Computed values

compound  symmetry  case  method  remark  result  experiment
Ag<sub>7</sub>Te<sub>3</sub>Se  #8  -  r²SCAN  -  DOS near E<sub>F</sub> (about ±0.4 eV) 0.374 states/eV per atom  -
Zn2Al3InSi2N8  C2  -  r²SCAN  -  theoretical band gap 3.20 eV  -
orthorhombic strontium stannate  #62  iron at the tin position, 1/8 substitution  r²SCANh  -  theoretical widest gap in the density of states around E<sub>F</sub> 1.380 eV; theoretical HOMO-LUMO gap 0.993 eV; net spin magnetic moment per cell 4 μ_B; largest atomic spin magnetic moment 3.457 μ_B  SrSnO3 (Pnma): optical gap 3.88 eV (298 K, direct allowed transition, undoped, UV-visible absorption)
Zn<sub>3</sub>Hg<sub>2</sub>Se<sub>3</sub>Te<sub>2</sub>  #8  -  PET-OMAD-S (machine-learned potential)  -  isotropic shear modulus μ (Hill approximation) 19.14 GPa; VRH Young's modulus 51.05 GPa; Poisson's ratio ν<sub>H</sub> in the Hill approximation 0.334; polycrystalline longitudinal sound velocity 3.378 km s⁻¹; isotropic aggregate V<sub>S</sub> 1.687 km s⁻¹; Debye temperature from elastic constants 188.1 K  -
TiSbTe  #12  neutral vacant antimony site, simulation box of 30 atoms  r²SCAN+D3(BJ)  -  DOS near E<sub>F</sub> (about ±0.4 eV) 0.395 states/eV per atom  -
TaAlSe<sub>2</sub>S<sub>2</sub>  #2  -  rev-vdW-DF2  -  atomic volume 21.7 A^3/atom  -
Ra<sub>2</sub>GeO<sub>4</sub> (001)  #139  13.3 Å thick film  PET-MAD-S 1.6 (machine-learned potential)  -  surface formation energy 0.29 J m⁻²  -
TaMoN  P4/nmm  Ca substituting for Ta, 1 in 8  WC  -  DOS near E<sub>F</sub> (about ±0.4 eV) 0.291 states/eV per atom  -
ZrHfLaKO<sub>6</sub>  #8  -  r²SCAN  -  atomic volume 18.8 A^3/atom  -
CaTi2O4-type magnesium aluminate  -  tin at the magnesium position, 1/6 substitution  HSE  -  unit-cell parameter a 2.818 Å; unit cell dimension b 9.255 Å; c 9.497 Å; average distance from the impurity site to the 6 nearest atoms 2.337 Å; ΔV<sub>atom</sub>/V<sub>atom</sub> 4.239 %  -
GeO<sub>2</sub> (germanium dioxide)  #46  tin at the germanium position, dopant: Sn, 12.5%  HSE  -  theoretical widest gap in the density of states around E<sub>F</sub> 5.275 eV; theoretical HOMO-LUMO gap 5.275 eV  undoped GeO2 (amorphous): optical gap 5.6 eV (absorption edge, fused glass)
In<sub>3</sub>MgCa<sub>4</sub>  #166  silver at the magnesium position, 1/4 substitution  MS-B86bl  -  DOS near E<sub>F</sub> (about ±0.4 eV) 0.501 states/eV per atom  -
RbCuCl3  I4/mmm  neutral Rb vacancy, 40-atom cell  PBEsol+DMFT  -  largest paramagnetic-state d-shell local moment at long times 0.105 μ_B; maximum equal-time d-shell moment 0.870 μ_B  -
Cu3PS4  P-43m  neutral S-on-P antisite, 32-atom cell  DFT-LDA  -  DOS near E<sub>F</sub> (about ±0.4 eV) 0.366 states/eV per atom  -
Zn<sub>6</sub>S<sub>5</sub>Se  #5  neutral selenium interstitial, 36-atom host supercell, chemical potentials taken from the elemental phases  r²SCAN+D4  doubtful: it includes the strain energy of another functional's geometry  formation energy 2.45 eV  -
In<sub>3</sub>Rh<sub>2</sub>Hf<sub>3</sub>  #189  -  GAM  -  DOS near E<sub>F</sub> (about ±0.4 eV) 0.587 states/eV per atom  -
ZnMn<sub>3</sub>C  #221  cadmium at the zinc position, 1/7 substitution  GGA-PBEsol  -  DOS near E<sub>F</sub> (about ±0.4 eV) 0.897 states/eV per atom; spin polarization P close to the Fermi level -22.06 %; net spin magnetic moment per cell 40.39 μ_B; largest atomic spin magnetic moment 1.965 μ_B  -
WVGeSi<sub>3</sub>  #38  neutral vacant germanium site, simulation box of 36 atoms  rev-vdW-DF2  -  DOS near E<sub>F</sub> (about ±0.4 eV) 0.441 states/eV per atom  -
W<sub>3</sub>HfC<sub>4</sub> (010)  #12  6.2 Å thick film  GGA-PBEsol  -  DOS near E<sub>F</sub> (about ±0.2 eV) 0.504 states/eV per atom  -
AlZnY<sub>2</sub>  #38  neutral zinc-on-aluminum antisite defect, simulation box of 24 atoms  r²SCAN+D3(BJ)  -  DOS near E<sub>F</sub> (about ±0.4 eV) 0.903 states/eV per atom  -
CuLaS<sub>2</sub> (11-20)  #156  6.1 Å thick film  TASK  -  electron affinity 1.80 eV  -
ScCoTiSi2  C2/m  neutral Ti-on-Si antisite (3-fold site), 30-atom cell, from the pure elements  vdW-DF3-opt2  doubtful: it includes the strain energy of another functional's geometry  formation energy 2.18 eV  -
Zn<sub>4</sub>Ir<sub>2</sub>Ru<sub>2</sub>Sc<sub>3</sub>Mg  #8  -  PET-OMat-S (machine-learned potential)  -  atomic volume 15.9 A^3/atom  -
Au7Ag2  P-31m  neutral Ag vacancy, 27-atom cell  r²SCAN+SOC  doubtful  DOS near E<sub>F</sub> (about ±0.4 eV) 0.337 states/eV per atom  -
Sc3BC3  -  (110) film, about 12 Å thick (on the ordered crystal's own axes), with Mg for the outermost Sc  HSEsol+SOC  -  DOS near E<sub>F</sub> (about ±0.2 eV) 0.264 states/eV per atom  -
Ni<sub>6</sub>Rh<sub>5</sub>Co<sub>3</sub>Pt<sub>2</sub>  #42  -  SevenNet-0 (machine-learned potential)  -  isotropic aggregate V<sub>S</sub> 2.384 km s⁻¹; Debye temperature from elastic constants 342.8 K  -
PtTiS<sub>2</sub>Se<sub>2</sub>  #6  neutral selenium-on-platinum antisite defect, simulation box of 24 atoms  HSE  -  theoretical widest gap in the density of states around E<sub>F</sub> 1.208 eV; theoretical HOMO-LUMO gap 1.208 eV  -
Ti2WMoTe8 (titanium tungsten molybdenum telluride)  Pmm2  neutral Li at an interstitial site, 24-atom host supercell, chemical potentials taken from the elemental phases  optB88-vdW  doubtful: it includes the strain energy of another functional's geometry  formation energy -1.04 eV  -
Ga2BP3  Cm  -  PET-OMat-S (machine-learned potential)  -  Debye temperature from elastic constants 522.1 K  -
Ga3Al2Sb5  C2  B substituting for Al, 1 in 8  HSE  -  theoretical widest gap in the density of states around E<sub>F</sub> 1.288 eV; theoretical HOMO-LUMO gap 1.288 eV  Al0.4Ga0.6Sb (alloy, F-43m): band gap 1.16 eV (300 K, cast ingot, p-type 8.6e17 to 2.8e18 cm-3, optical)
Ir<sub>4</sub>ScY<sub>3</sub>  #123  -  HSE  -  theoretical band gap 0.00 eV  -
GaRuMnTa (110)  #216  8.5 Å thick film  r²SCAN  -  electron work function 4.58 eV  -